{"formula": "Li1 N3 Ti2", "sg": "C2/m, no. 12", "xc": "DFT-r2SCAN", "E_f [eV per atom]": -1.60}
{"formula": "Ba1 S8 Ti4", "sg": "R-3m, no. 166", "xc": "DFT-PBEsol", "magnetic moment [μB/atom]": 0.00}